Computed values

formula & symmetry & functional & formation energy per atom [eV per atom] \\
\hline
GeNbCl8 & Cmmm & r2SCAN+rVV10 & -1.37 \\
chalcopyrite BeSnAs$_{2}$ & - & DFT (r2SCAN) & -0.25 \\